Computed values

Mo(CO)6 adsorbed on a full inhibitor layer of benzenethiol (bound by PhSH → C6H5* + S* + ½ H2; 2.0 per nm²), less one molecule per cell, on clean W(110) (in-plane cell area 1.48 nm², pressure of the gas 10 Pa) was studied in transition-state theory on optB88-vdW//r2SCAN+rVV10 (remark: not checked against measurements; with estimated vibrations), where its log10 of the fractional coverage of physisorbed or chemisorbed intact molecules in equilibrium with the gas at 250 °C, not counting reactions equals -8.7.